compound; functional; remark; result
amorphous Ga2O3-Al2O3-SnO2 (27.4 mol% Al2O3 and 11.3 mol% SnO2, balance Ga2O3); r²SCAN+rVV10; a learned potential made the glass; "average Born effective charge of Al 2.88 e; average Born effective charge of Ga 2.95 e; average Born effective charge of O -1.96 e; average Born effective charge of Sn 3.94 e"
amorphous Ta2O5-BaO-La2O3-SiO2 (30.8 mol% BaO, 15.4 mol% SiO2 and 7.7 mol% La2O3, balance Ta2O5); r²SCAN+rVV10; a learned potential made the glass; "average Born effective charge of Ba 2.89 e; average Born effective charge of La 4.32 e; average Born effective charge of O -2.26 e; average Born effective charge of Si 3.53 e; average Born effective charge of Ta 5.46 e"
amorphous Te40As27Ge19Se14; r²SCAN+rVV10; a learned potential made the glass; "average Born effective charge of As 0.52 e; average Born effective charge of Ge 2.12 e; average Born effective charge of Se -1.61 e; average Born effective charge of Te -0.83 e"
amorphous HfO2-SiO2-Bi2O3 (19.5 mol% SiO2 and 8.1 mol% Bi2O3, balance HfO2); r²SCAN+rVV10; a learned potential made the glass; "average Born effective charge of Bi 4.07 e; average Born effective charge of Hf 4.91 e; average Born effective charge of O -2.36 e; average Born effective charge of Si 3.51 e"
amorphous Sn69Zn25Ga6 oxide; r²SCAN+rVV10; a learned potential made the glass; "average Born effective charge of Ga 3.20 e; average Born effective charge of O -2.08 e; average Born effective charge of Sn 4.08 e; average Born effective charge of Zn 2.24 e"
amorphous Si0.56Al0.22B0.22O1.25N0.35; r²SCAN+rVV10; a learned potential made the glass; "average Born effective charge of Al 2.69 e; average Born effective charge of B 2.10 e; average Born effective charge of N -1.99 e; average Born effective charge of O -1.72 e; average Born effective charge of Si 3.21 e"
amorphous HfO2-SrO-TiO2 (33 mol% SrO and 7 mol% TiO2, balance HfO2); r²SCAN+rVV10; a learned potential made the glass; "average Born effective charge of Hf 4.66 e; average Born effective charge of O -2.36 e; average Born effective charge of Sr 2.59 e; average Born effective charge of Ti 4.10 e"
amorphous SnO2-GeO2-In2O3 (30.1 mol% GeO2 and 7.5 mol% In2O3, balance SnO2); r²SCAN+rVV10; a learned potential made the glass; "average Born effective charge of Ge 3.57 e; average Born effective charge of In 3.41 e; average Born effective charge of O -1.99 e; average Born effective charge of Sn 4.07 e"
amorphous Se76In18Sb6; r²SCAN+rVV10; a learned potential made the glass; "average Born effective charge of In 3.07 e; average Born effective charge of Sb 3.19 e; average Born effective charge of Se -0.98 e"
amorphous Ta2O5-TiO2 (33.3 mol% Ta2O5, balance TiO2); r²SCAN+rVV10; a learned potential made the glass; "average Born effective charge of O -2.60 e; average Born effective charge of Ta 6.50 e; average Born effective charge of Ti 5.14 e"
amorphous P2O5-doped SiO2 (14.9 mol% P2O5); r²SCAN+rVV10; "a learned potential made the glass; the cells have voids"; "average Born effective charge of O -1.55 e; average Born effective charge of P 3.36 e; average Born effective charge of Si 3.29 e"
amorphous ZrO2-SiO2 (47 mol% SiO2, balance ZrO2); r²SCAN+rVV10; a learned potential made the glass; "average Born effective charge of O -2.09 e; average Born effective charge of Si 3.51 e; average Born effective charge of Zr 4.77 e"
amorphous Hf41Zr32Al27 oxide; r²SCAN+rVV10; a learned potential made the glass; "average Born effective charge of Al 3.04 e; average Born effective charge of Hf 4.94 e; average Born effective charge of O -2.38 e; average Born effective charge of Zr 5.00 e"
amorphous In2O3/Al2O3-doped SnO2 (12.5 mol% In2O3 and 6.5 mol% Al2O3); r²SCAN+rVV10; a learned potential made the glass; "average Born effective charge of Al 2.95 e; average Born effective charge of In 3.36 e; average Born effective charge of O -2.07 e; average Born effective charge of Sn 4.08 e"
amorphous Zr54La27Ti19 oxide; r²SCAN+rVV10; a learned potential made the glass; "average Born effective charge of La 4.31 e; average Born effective charge of O -2.57 e; average Born effective charge of Ti 4.69 e; average Born effective charge of Zr 5.10 e"
amorphous Se69As26S5; r²SCAN+rVV10; a learned potential made the glass; "average Born effective charge of As 1.76 e; average Born effective charge of S -0.80 e; average Born effective charge of Se -0.60 e"
amorphous Hf64Zr24Mg12 oxide; r²SCAN+rVV10; a learned potential made the glass; "average Born effective charge of Hf 4.93 e; average Born effective charge of Mg 2.21 e; average Born effective charge of O -2.47 e; average Born effective charge of Zr 5.08 e"
amorphous Si50N34H16 at 2.310 g/cm³; r²SCAN+rVV10; a learned potential made the glass; "average Born effective charge of H -0.37 e; average Born effective charge of N -2.74 e; average Born effective charge of Si 1.98 e"
amorphous In0.74Sn0.26O1.63; r²SCAN+rVV10; a learned potential made the glass; "average Born effective charge of In 3.30 e; average Born effective charge of O -2.13 e; average Born effective charge of Sn 3.97 e"
amorphous In0.71Ga0.29O1.5; r²SCAN+rVV10; a learned potential made the glass; "average Born effective charge of Ga 2.97 e; average Born effective charge of In 3.23 e; average Born effective charge of O -2.10 e"
amorphous Si0.62Al0.27Ca0.11O0.93N0.55; r²SCAN+rVV10; a learned potential made the glass; "average Born effective charge of Al 2.74 e; average Born effective charge of Ca 2.44 e; average Born effective charge of N -2.21 e; average Born effective charge of O -1.89 e; average Born effective charge of Si 3.16 e"
amorphous Ge23Se39Te38; r²SCAN+rVV10; a learned potential made the glass; "average Born effective charge of Ge 2.42 e; average Born effective charge of Se -1.35 e; average Born effective charge of Te -0.06 e"
amorphous Se76Ge24; r²SCAN+rVV10; a learned potential made the glass; "average Born effective charge of Ge 2.35 e; average Born effective charge of Se -0.74 e"
amorphous Zr0.57Al0.27Y0.16O1.53N0.17; r²SCAN+rVV10; a learned potential made the glass; "average Born effective charge of Al 2.95 e; average Born effective charge of N -3.01 e; average Born effective charge of O -2.44 e; average Born effective charge of Y 3.96 e; average Born effective charge of Zr 4.94 e"
amorphous Nb93La7 oxide; r²SCAN+rVV10; a learned potential made the glass; "average Born effective charge of La 4.85 e; average Born effective charge of Nb 6.22 e; average Born effective charge of O -2.52 e"
amorphous La2O3-HfO2-Sc2O3 (32.9 mol% La2O3 and 10 mol% Sc2O3, balance HfO2); r²SCAN+rVV10; a learned potential made the glass; "average Born effective charge of Hf 4.85 e; average Born effective charge of La 4.18 e; average Born effective charge of O -2.58 e; average Born effective charge of Sc 3.65 e"
amorphous Al2O3-ZrO2-SiO2-MgO (27 mol% ZrO2, 25.7 mol% SiO2 and 12.2 mol% MgO, balance Al2O3); r²SCAN+rVV10; a learned potential made the glass; "average Born effective charge of Al 2.85 e; average Born effective charge of Mg 2.08 e; average Born effective charge of O -1.95 e; average Born effective charge of Si 3.27 e; average Born effective charge of Zr 4.57 e"
amorphous Ti48Lu40Zr12 oxide; r²SCAN+rVV10; a learned potential made the glass; "average Born effective charge of Lu 3.90 e; average Born effective charge of O -2.48 e; average Born effective charge of Ti 4.77 e; average Born effective charge of Zr 5.21 e"
amorphous P2O5/Y2O3-doped SiO2 (10.5 mol% P2O5 and 6.4 mol% Y2O3); r²SCAN+rVV10; a learned potential made the glass; "average Born effective charge of O -1.65 e; average Born effective charge of P 3.54 e; average Born effective charge of Si 3.28 e; average Born effective charge of Y 3.53 e"
amorphous Al0.6Hf0.28Si0.12O1.03N0.44; r²SCAN+rVV10; a learned potential made the glass; "average Born effective charge of Al 2.82 e; average Born effective charge of Hf 4.48 e; average Born effective charge of N -2.52 e; average Born effective charge of O -2.13 e; average Born effective charge of Si 3.20 e"
amorphous Si78Zr22 oxynitride with 35% N; r²SCAN+rVV10; a learned potential made the glass; "average Born effective charge of N -2.35 e; average Born effective charge of O -1.98 e; average Born effective charge of Si 3.35 e; average Born effective charge of Zr 4.46 e"
amorphous Ta2O5-BaO-GeO2 (20.8 mol% BaO and 19.2 mol% GeO2, balance Ta2O5); r²SCAN+rVV10; a learned potential made the glass; "average Born effective charge of Ba 2.92 e; average Born effective charge of Ge 3.91 e; average Born effective charge of O -2.36 e; average Born effective charge of Ta 5.95 e"